| crystal | symmetry | theory | result |
|---|---|---|---|
| Ga3AsS2 | No. 156 | r²SCAN | smallest principal value of the conduction-band effective mass tensor 0.19 m_e; electron effective mass in the heaviest direction 0.23 m_e; m*_DOS,e 0.19 m_e; energy of the next band above the CBM at the same k-point, relative to the CBM 1.30 eV; minimum interband spacing to the next-higher band over near-edge electron states 1.22 eV; minimum eigenvalue of the hole effective-mass tensor 0.36 m_e |
| LiBiO2 | No. 11 | r²SCAN+rVV10 | smallest principal value of the conduction-band effective mass tensor 0.23 m_e; electron effective mass in the heaviest direction 1.68 m_e; m*_DOS,e 0.72 m_e; energy of the next band above the CBM at the same k-point, relative to the CBM 0.28 eV; minimum interband spacing to the next-higher band over near-edge electron states 0.01 eV; minimum eigenvalue of the hole effective-mass tensor 0.30 m_e |
| LiBa2AgAs2 | P-6m2 | GGA-PBE | smallest principal value of the conduction-band effective mass tensor 0.047 m_e; electron effective mass in the heaviest direction 0.184 m_e; m*_DOS,e 0.064 m_e; energy of the next band above the CBM at the same k-point, relative to the CBM 0.56 eV; minimum eigenvalue of the hole effective-mass tensor 0.196 m_e; mh* along the heaviest direction 1.126 m_e |
| ZrICl | No. 11 | a calculation of effective masses (r²SCAN on HSE06+D3's structure, without spin-orbit coupling) | smallest principal value of the conduction-band effective mass tensor 0.37 m_e; electron effective mass in the heaviest direction 8.66 m_e; m*_DOS,e 2.64 m_e; energy of the next band above the CBM at the same k-point, relative to the CBM 1.41 eV; minimum interband spacing to the next-higher band over near-edge electron states 1.12 eV; average hole effective mass 0.86 m_e |
| cubic CsSnBr3 | - | r²SCAN+rVV10 | smallest principal value of the conduction-band effective mass tensor 0.26 m_e; electron effective mass in the heaviest direction 0.26 m_e; average effective mass of the heavier carrier 0.26 m_e |
| ZrSe2S | P21/m | a calculation of effective masses (r²SCAN on HSE06+D3's structure, without spin-orbit coupling) | smallest principal value of the conduction-band effective mass tensor 0.11 m_e; electron effective mass in the heaviest direction 4.58 m_e; m*_DOS,e 0.94 m_e; energy of the next band above the CBM at the same k-point, relative to the CBM 0.40 eV; minimum interband spacing to the next-higher band over near-edge electron states 0.16 eV; average hole effective mass 1.15 m_e |
| Hf2N2S | No. 164 | r²SCAN | smallest principal value of the conduction-band effective mass tensor 0.37 m_e; electron effective mass in the heaviest direction 0.79 m_e; m*_DOS,e 0.74 m_e; energy of the next band above the CBM at the same k-point, relative to the CBM 2.19 eV; minimum interband spacing to the next-higher band over near-edge electron states 2.06 eV; minimum eigenvalue of the hole effective-mass tensor 0.35 m_e |
| YInTeO6 | No. 150 | r²SCAN | smallest principal value of the conduction-band effective mass tensor 0.40 m_e; electron effective mass in the heaviest direction 0.44 m_e; m*_DOS,e 0.40 m_e; energy of the next band above the CBM at the same k-point, relative to the CBM 1.44 eV; minimum interband spacing to the next-higher band over near-edge electron states 1.31 eV; absolute CBM offset between spin channels 0.00 eV |